According to rev-vdW-DF2, SiH3N(CH3)2(ads) → SiH2N(CH3)2(ads) + H(ads) on Me-amd-precovered (1.9 nm⁻²) Ni/Si-terminated NiSi(111) (1.54 nm² cell, Me-amd: N,N'-dimethylacetamidinate) (remark: this method missed its lab check on clean surfaces' barriers; the layer rearranges into a higher form than its reference, and a lower one may exist; the search may have missed a lower arrangement of the layer) has an energy of the transition state relative to the gas-phase reactant of -0.64 eV.